formula	symmetry	theory	result
FrKNaBi intermetallic	P-3m1, No. 164	r2SCAN+rVV10 shifted to the HSE06 gap	refractive index at 589 nm (across c) 2.82; refractive index at 589 nm (along c) 3.09
MnPS3	P-31m, No. 162	r2SCAN+rVV10 shifted to the HSE06 gap	refractive index at 589 nm (across c) 2.69; refractive index at 589 nm (along c) 2.31
radium gadolinium platinum oxide RaGd2PtO5	P4/mbm, No. 127	r2SCAN shifted to the HSE06 gap	refractive index at 589 nm (across c) 2.26; refractive index at 589 nm (along c) 2.32
MgFeCr4O8	Cm	r2SCAN+U shifted to the HSE06 gap	refractive index at 589 nm (nearly perpendicular to the bc plane) 2.15; refractive index at 589 nm (along b) 2.19; refractive index at 589 nm (at 5° from c) 2.21
C22H24Cl2Cu2F2N4O12	P-1	r2SCAN+rVV10 shifted to the HSE06 gap	refractive index at 589 nm (at 36° from b) 1.55; refractive index at 589 nm (at 23° from a) 1.99; refractive index at 589 nm (at 47° from c) 2.01
Na2NiSi4O10	P-1	r2SCAN+U shifted to the HSE06 gap	refractive index at 589 nm (nearly perpendicular to the ac plane) 1.57; refractive index at 589 nm (at 12° from a) 1.58; refractive index at 589 nm (at 26° from c) 1.59
CsNa2CuO2	I4/mmm	r2SCAN shifted to the HSE06 gap	refractive index at 589 nm (across c) 1.91; refractive index at 589 nm (along c) 1.92
magnesium zinc palladium oxide MgZnPdO4	Imma, No. 74	r2SCAN shifted to the HSE06 gap	refractive index at 589 nm (along a) 2.41; refractive index at 589 nm (along b) 2.53; refractive index at 589 nm (along c) 2.51
cesium rhodium lead hydride CsRhPbH6	P3m1, No. 156	r2SCAN shifted to the HSE06 gap	refractive index at 589 nm (across c) 2.43; refractive index at 589 nm (along c) 2.06
CaY2ZrO6	R3	r2SCAN shifted to the HSE06 gap	refractive index at 589 nm (across c) 1.96; refractive index at 589 nm (along c) 1.92
BeNH	P4/nmm	r2SCAN+rVV10 shifted to the HSE06 gap	refractive index at 589 nm (across c) 1.81; refractive index at 589 nm (along c) 1.76
calcium manganese iodide Ca2MnI6	R-3, No. 148	r2SCAN+U+rVV10 shifted to the HSE06 gap	refractive index at 589 nm (across c) 2.08; refractive index at 589 nm (along c) 2.05
S2Se	C2, No. 5	r2SCAN+rVV10 shifted to the HSE06 gap	refractive index at 589 nm (along a) 2.40; refractive index at 589 nm (along b) 2.66; refractive index at 589 nm (perpendicular to the ab plane) 3.27
potassium sodium molybdenum oxide K3NaMo2O8	C2/c, No. 15	r2SCAN shifted to the HSE06 gap	refractive index at 589 nm (nearly perpendicular to the bc plane) 1.79; refractive index at 589 nm (along b) 1.80; refractive index at 589 nm (at 6° from c) 1.82
BiGaTe	Cm	r2SCAN+rVV10 shifted to the HSE06 gap	refractive index at 589 nm (at 8° from c) 3.82; refractive index at 589 nm (along b) 3.88; refractive index at 589 nm (nearly perpendicular to the bc plane) 4.30
Pr4S12Si3	R3c, No. 161	r2SCAN shifted to the HSE06 gap	refractive index at 589 nm (across c) 2.59; refractive index at 589 nm (along c) 2.60